Simulation summary

crystal, case, functional, remark, result
N2 adsorbed on Si/Ti-terminated Ti5Si3(0001), -, optB88-vdW//rev-vdW-DF2, the same calculation in rev-vdW-DF2 missed its lab check; the program warned about an electronic state, "adsorption energy, with more negative values meaning stronger binding -2.37 eV; formation energy relative to NH3(g) and H2(g) -0.83 eV"
"CF2 on GaN(0001) with H bonded to the outermost Ga layer, one free Ga site per four", "coverage 0.95 per nm², intact", RPBE-D3//r²SCAN+rVV10, "not checked against measurements; the slab has an unscreened polarization field; at best metastable, as a reacted form is lower in r2SCAN+rVV10", E_ad (negative values indicate attraction to the surface) -0.94 eV
adsorption of C2H6 on fluorinated anatase TiO2(101) bearing 5.2 terminal and 5.2 bridging F per nm², "coverage 0.86 per nm², intact", rev-vdW-DF2//r²SCAN+rVV10, not checked against measurements, E_ad (negative values indicate attraction to the surface) -0.16 eV
ZrCp(NMe2)3 adsorbed on bare bixbyite Y2O3(111), "coverage 0.52 per nm², intact", ωB97M-V//r²SCAN+rVV10, not checked against measurements, E_ad (negative values indicate attraction to the surface) -3.19 eV
HCOOH adsorbed on Ru(0001) with a precoverage of 5.9 CH3 nm⁻², 1.02 nm² cell, r²SCAN+rVV10//rev-vdW-DF2, the same calculation in rev-vdW-DF2 missed its lab check on clean surfaces, "adsorption energy, with more negative values meaning stronger binding -0.81 eV; coverage-induced change in adsorption energy from the clean surface (positive if weaker) 0.21 eV"
Ti(N(CH3)2)2Cl2 adsorbed on Al-terminated γ-TiAl(110) precovered with 17.5 Al per nm², 1.37 nm² cell, RPBE//rev-vdW-DF2, the same calculation in rev-vdW-DF2 missed its lab check on clean surfaces, "adsorption energy, with more negative values meaning stronger binding 0.47 eV; coverage-induced change in adsorption energy from the clean surface (positive if weaker) 0.90 eV"
"acetic acid adsorbed on Ge(100)-(2×1), with one SH and one H on each dimer, and every SH on the same side of the row", "coverage 0.78 per nm², intact", rev-vdW-DF2//r²SCAN+rVV10, not checked against measurements, E_ad (negative values indicate attraction to the surface) -0.56 eV
"N2 on the aminated (001) surface of monoclinic HfO2, carrying 3.8 bridging NH2 and 3.8 bridging OH groups per nm²", "coverage 0.95 per nm², intact", RPBE-D3//r²SCAN+rVV10, "not checked against measurements; the surface is metastable, as it has a lower form", E_ad (negative values indicate attraction to the surface) -0.11 eV